Computed values

r2SCAN+rVV10 run on bare W(110), reaction MoO2Cl2 → MoO2Cl* + Cl* at a full inhibitor layer of aniline (bound by aniline → C6H6N* + ½ H2; 2.0 per nm²), less one molecule per cell,, 1.48 nm² cell (remark: an unconfirmed saddle) finished: Bader charge of the reacting W atom at the transition state = 0.29 e, Bader charge of the reacting Mo atom at the transition state = 1.34 e, Bader charge of the reacting Cl atom at the transition state = -0.66 e
r2SCAN+rVV10 run on W native oxide, modeled as a-WO₃ with 4.1 OH/nm², reaction Hf(MeCp)2Me2 → Hf(MeCp)2Me* + Me* (Hf(MeCp)2Me2 = dimethylbis(methylcyclopentadienyl)hafnium), 1.46 nm² cell (remark: one patch of a glass that a learned potential made) finished: Bader charge of the reacting W atom at the transition state = 3.00 e, Bader charge of the reacting O atom at the transition state = -1.01 e, Bader charge of the reacting Hf atom at the transition state = 2.21 e, Bader charge of the reacting C atom at the transition state = -0.47 e
r2SCAN+rVV10 run on SiO₂(101) surface (α-cristobalite) bearing 4.9 OH/nm² as single silanols, reaction O-WF5* + SiH4 → O-WHF4* + SiH3F (ligand swap with a co-reactant; following O-H* + WF6 → O-WF5* + HF; the grafted W is bonded to one O of the surface), 1.63 nm² cell finished: Bader charge of the reacting W atom at the transition state = 3.31 e, Bader charge of the reacting F atom at the transition state = -0.76 e, Bader charge of the reacting Si atom at the transition state = 2.86 e, Bader charge of the reacting H atom at the transition state = -0.55 e
r2SCAN+rVV10 run on bare Cu(111), reaction WCl5 → WCl4* + Cl*, 0.88 nm² cell finished: Bader charge of the reacting W atom at the transition state = 1.61 e, Bader charge of the reacting Cl atom at the transition state = -0.56 e
r2SCAN+rVV10 run on bare WC(0001), ending in W, reaction H2 → H* + H*, 0.88 nm² cell finished: Bader charge of the reacting W atom at the transition state = 0.93 e